DFT results

harmonic transition-state theory on RPBE//rev-vdW-DF2 gives the reaction SiH3N(CH3)2* → SiH2N(CH3)2* + H* on Si-terminated IrSi(011) (axes b < a < c) precovered with 7.6 Cl per nm² (1.57 nm² cell) (remark: it may split as it lands; the layer rearranges into a higher form than its reference, and a lower one may exist; may be too fast, as any rise to the separated fragments isn't counted; the reactant is unbound in this method, so this means little) a base-10 logarithm of the forward reaction rate constant in s⁻¹ at 200 °C of -12.5, a base-10 logarithm of the forward reaction rate constant in s⁻¹ at 300 °C of -8.7 and a base-10 logarithm of the forward reaction rate constant in s⁻¹ at 400 °C of -6.0. harmonic transition-state theory on RPBE//rev-vdW-DF2 predicts that Al(CH3)3* → Al(CH3)2* + CH3* over RhAl(110) terminated by Al and Rh, CH2CHCH2 precoverage 3.0 nm⁻² (1.01 nm² cell) (remark: the barrier may be too high, as the path starts above the reactants' lowest state; the saddle has no imaginary mode on a rigid slab; the layer rearranges into a higher form than its reference, and a lower one may exist; the reactant is unbound in this method, so this means little) has a base-10 logarithm of the forward reaction rate constant in s⁻¹ at 200 °C of 5.0, a base-10 logarithm of the forward reaction rate constant in s⁻¹ at 300 °C of 6.5 and a base-10 logarithm of the forward reaction rate constant in s⁻¹ at 400 °C of 7.5. harmonic transition-state theory on RPBE//rev-vdW-DF2 gives the reaction HCOOH* + Cl* → HCOO* + HCl* on Ru(0001) precovered with 5.9 Cl per nm² (1.02 nm² cell) (remark: the saddle is mainly another motion than the bond's breaking) a log10(k_f/s⁻¹) at 200 °C, per site at unit coverages of 2.0, a log10(k_f/s⁻¹) at 300 °C, per site at unit coverages of 3.8, a log10(k_f/s⁻¹) at 400 °C, per site at unit coverages of 5.0 and a log₁₀(k_−1/s⁻¹), reverse step, per site with θ = 1 for each reacting adsorbate, T = 300 °C of 7.2. harmonic transition-state theory on r²SCAN+rVV10//rev-vdW-DF2 gives cleavage of chlorine from surface-bound Ti(CH3)Cl3, with Ti(CH3)Cl2 and Cl both staying adsorbed, on Al3Ti(110) terminated by aluminum (remark: the same calculation in rev-vdW-DF2 missed its lab check on barriers) a base-10 logarithm of the forward reaction rate constant in s⁻¹ at 200 °C of 7.1, a base-10 logarithm of the forward reaction rate constant in s⁻¹ at 300 °C of 8.2, a base-10 logarithm of the forward reaction rate constant in s⁻¹ at 400 °C of 9.0 and a log10 γ at 300 °C, γ = reaction probability per gas-surface collision of 0.0. harmonic transition-state theory on optB88-vdW//rev-vdW-DF2 gives the reaction MoO2(acac)2* → MoO(acac)2* + O* on Mo(110) precovered with 5.7 CH3 per nm² (1.75 nm² cell, acac: acetylacetonate) (remark: the same calculation in rev-vdW-DF2 missed its lab check on clean surfaces' barriers; no saddle, and the path may rise further; may be too fast, as any rise to the separated fragments isn't counted) a base-10 logarithm of the forward reaction rate constant in s⁻¹ at 200 °C of 9.0, a base-10 logarithm of the forward reaction rate constant in s⁻¹ at 300 °C of 9.6, a base-10 logarithm of the forward reaction rate constant in s⁻¹ at 400 °C of 10.1 and a log10 of the reactive uptake coefficient at 300 °C, excluding site blocking by the layer of 0.0. harmonic transition-state theory on r²SCAN+rVV10//rev-vdW-DF2 gives Al(C5H5)Cl2* → AlCl2* + C5H5* over Al/Ru-terminated RuAl(110) (remark: the same calculation in rev-vdW-DF2 missed its lab check on barriers; an adsorbate's ring lies on the surface, and has nearly left its metal; the slab's lower magnetic state isn't used) a base-10 logarithm of the forward reaction rate constant in s⁻¹ at 200 °C of 8.4, a base-10 logarithm of the forward reaction rate constant in s⁻¹ at 300 °C of 9.3 and a base-10 logarithm of the forward reaction rate constant in s⁻¹ at 400 °C of 10.0. harmonic transition-state theory on RPBE//rev-vdW-DF2 gives the reaction Co(iPr-amd)2* → Co(CH3CH(CH3)NC(CH3)NC(CH3)CH3)(iPr-amd)* + H* on Co/Si-terminated CoSi(100) precovered with 1.9 N(CH3)2 per nm² (1.56 nm² cell, iPr-amd: N,N'-diisopropylacetamidinate) (remark: close to its periodic image, so may depend on the cell's size; the barrier may be far too high, as the path may not begin at the reactant's lowest pose; may be too fast, as any rise to the separated fragments isn't counted; may be bound too weakly, as this method favours another spin; the reactant is unbound in this method, so this means little) a base-10 logarithm of the forward reaction rate constant in s⁻¹ at 200 °C of -12.5, a base-10 logarithm of the forward reaction rate constant in s⁻¹ at 300 °C of -8.1 and a base-10 logarithm of the forward reaction rate constant in s⁻¹ at 400 °C of -4.9. harmonic transition-state theory on rev-vdW-DF2 predicts that SiH3Cl* → SiH2Cl* + H* on Mo-precovered, Si-terminated tetragonal MoSi2(112) (19.4 Mo/nm²) (1.24 nm² cell) (remark: this method missed its lab check on clean surfaces' barriers; an adsorbed state may be short-lived; it may split as it lands; the path may rise further; only an estimate, as no saddle converged) has a base-10 logarithm of the forward reaction rate constant in s⁻¹ at 200 °C of 10.2, a base-10 logarithm of the forward reaction rate constant in s⁻¹ at 300 °C of 10.6 and a base-10 logarithm of the forward reaction rate constant in s⁻¹ at 400 °C of 10.9. harmonic transition-state theory on optB88-vdW//rev-vdW-DF2 predicts that the reaction NiCp(NO)* → Ni(cyclo[CCHCHCHCH])(NO)* + H* on Al-terminated Ni2Al3(10-11) (remark: the same calculation in rev-vdW-DF2 missed its lab check on barriers; it probably has a faster way to split; only an estimate, as no saddle converged; further bonds break past the saddle) has a base-10 logarithm of the forward reaction rate constant in s⁻¹ at 200 °C of 10.9, a base-10 logarithm of the forward reaction rate constant in s⁻¹ at 300 °C of 11.4, a base-10 logarithm of the forward reaction rate constant in s⁻¹ at 400 °C of 11.7, a log₁₀(k_−1/s⁻¹), reverse step, per site with θ = 1 for each reacting adsorbate, T = 300 °C of 9.7 and a log10 γ at 300 °C, γ = reaction probability per gas-surface collision of 0.0. harmonic transition-state theory on rev-vdW-DF2 gives the reaction CNH* → CN* + H* on Pt(111) (remark: this method missed its lab check on barriers) a base-10 logarithm of the forward reaction rate constant in s⁻¹ at 200 °C of 1.8, a base-10 logarithm of the forward reaction rate constant in s⁻¹ at 300 °C of 3.7, a base-10 logarithm of the forward reaction rate constant in s⁻¹ at 400 °C of 5.0 and a log₁₀(k_−1/s⁻¹), reverse step, per site with θ = 1 for each reacting adsorbate, T = 300 °C of 7.8. harmonic transition-state theory on optB88-vdW//rev-vdW-DF2 predicts that the reaction HCHO* → HCO* + H* on Si-terminated Mo5Si3(110) (remark: the same calculation in rev-vdW-DF2 missed its lab check on barriers) has a base-10 logarithm of the forward reaction rate constant in s⁻¹ at 200 °C of 4.3, a base-10 logarithm of the forward reaction rate constant in s⁻¹ at 300 °C of 6.0, a base-10 logarithm of the forward reaction rate constant in s⁻¹ at 400 °C of 7.1, a log₁₀(k_−1/s⁻¹), reverse step, per site with θ = 1 for each reacting adsorbate, T = 300 °C of 6.8 and a log10 γ at 300 °C, γ = reaction probability per gas-surface collision of 0.0. harmonic transition-state theory on r²SCAN+rVV10//rev-vdW-DF2 predicts that *SiH4 + *F → *SiH3 + *HF on tetragonal WSi2(112), Si-terminated, with 16.9 F/nm² preadsorbed (1.24 nm² cell) (remark: the same calculation in rev-vdW-DF2 missed its lab check on clean surfaces' barriers; the surface itself rearranges; the layer rearranges into a lower form than its reference; the layer has a lower arrangement that the search missed; the layer rearranges into a higher form than its reference, and a lower one may exist; may include a further rebuilding of the surface) has a log10(k_f/s⁻¹) at 200 °C, per site at unit coverages of -14.0, a log10(k_f/s⁻¹) at 300 °C, per site at unit coverages of -9.7 and a log10(k_f/s⁻¹) at 400 °C, per site at unit coverages of -6.6. harmonic transition-state theory on RPBE//rev-vdW-DF2 gives the step HCOOH* + F* → HCOO* + HF* on Rh(111) with a preadsorbed F coverage of 9.9 nm⁻² (1.01 nm² cell) (remark: only an estimate, as no saddle converged) a log10(k_f/s⁻¹) at 200 °C, per site at unit coverages of 5.4, a log10(k_f/s⁻¹) at 300 °C, per site at unit coverages of 6.6 and a log10(k_f/s⁻¹) at 400 °C, per site at unit coverages of 7.4. harmonic transition-state theory on r²SCAN+rVV10//rev-vdW-DF2 predicts that the reaction SiH2Br2* → SiHBr2* + H* on Si-terminated C49-TiSi2(021) (axes a < c < b) (remark: the same calculation in rev-vdW-DF2 missed its lab check on barriers; the path may rise further; only an estimate, as no saddle converged) has a base-10 logarithm of the forward reaction rate constant in s⁻¹ at 200 °C of 8.7, a base-10 logarithm of the forward reaction rate constant in s⁻¹ at 300 °C of 9.3, a base-10 logarithm of the forward reaction rate constant in s⁻¹ at 400 °C of 9.6, a log₁₀(k_−1/s⁻¹), reverse step, per site with θ = 1 for each reacting adsorbate, T = 300 °C of -0.8 and a log10 γ at 300 °C, γ = reaction probability per gas-surface collision of -4.0. harmonic transition-state theory on optB88-vdW//rev-vdW-DF2 predicts that the elementary step SiICH3* → SiCH3* + I* on the Si-terminated (210) surface of HfSi (cell with b < c < a) (remark: the same calculation in rev-vdW-DF2 missed its lab check on barriers) has a base-10 logarithm of the forward reaction rate constant in s⁻¹ at 200 °C of 10.7, a base-10 logarithm of the forward reaction rate constant in s⁻¹ at 300 °C of 11.0, a base-10 logarithm of the forward reaction rate constant in s⁻¹ at 400 °C of 11.3 and a log₁₀(k_−1/s⁻¹), reverse step, per site with θ = 1 for each reacting adsorbate, T = 300 °C of 11.9. harmonic transition-state theory on optB88-vdW//rev-vdW-DF2 predicts that the reaction SiH2I2* → SiHI2* + H* on Ni/Si-terminated NiSi(111) precovered with 5.2 I per nm² (1.16 nm² cell) (remark: the same calculation in rev-vdW-DF2 missed its lab check on clean surfaces' barriers; it may split as it lands; the layer rearranges into a higher form than its reference, and a lower one may exist) has a base-10 logarithm of the forward reaction rate constant in s⁻¹ at 200 °C of 3.3, a base-10 logarithm of the forward reaction rate constant in s⁻¹ at 300 °C of 4.8 and a base-10 logarithm of the forward reaction rate constant in s⁻¹ at 400 °C of 5.9.